DFT results

At the HSE06 hybrid DFT level, Na₂Mn₃Br₈ (R3̄m) shows a computed minimum vertical gap between the valence and conduction bands of 4.41 eV. At the HSE06 hybrid DFT level, W3MoTe2Se6 (P-6m2) shows a computed minimum vertical gap between the valence and conduction bands of 1.34 eV, a computed electronic band gap E_g with SOC included of 1.10 eV and a computed minimum direct band gap with spin-orbit coupling of 1.15 eV. According to HSE06 hybrid DFT, CsRuS₂ (C2/m) has a computed minimum vertical gap between the valence and conduction bands of 1.25 eV. At the HSE06 hybrid DFT level, KNa₂InF₆ (R3) shows a computed minimum vertical gap between the valence and conduction bands of 7.51 eV and a computed electronic band gap E_g with SOC included of 7.46 eV. According to r2SCAN+rVV10, Ba₅As₃H (P6₃/mcm) has a computed minimum vertical gap between the valence and conduction bands of 0.89 eV. According to HSE06 hybrid DFT, Cs2Rb2P2O7 (C2/m) has a computed minimum vertical gap between the valence and conduction bands of 6.32 eV and a computed electronic band gap E_g with SOC included of 6.32 eV. At the r2SCAN+rVV10 level, C10H4F2I2N2 (C2/c) shows a computed minimum vertical gap between the valence and conduction bands of 3.45 eV and a computed electronic band gap E_g with SOC included of 3.31 eV. According to r2SCAN+rVV10, KIn₂Br₃ (I4/mmm) has a computed minimum vertical gap between the valence and conduction bands of 1.79 eV.